Simulation summary

- Ni adatom on Ag(110): r2SCAN+rVV10 (remark: the adatom is metastable, as it's lower once it enters or rearranges the surface) energy change when the adatom swaps with a surface atom -0.138 eV
- Au/Cu(100) (single adatom, 3% biaxial tensile strain): r2SCAN+rVV10 energy change when the adatom swaps with a surface atom 0.143 eV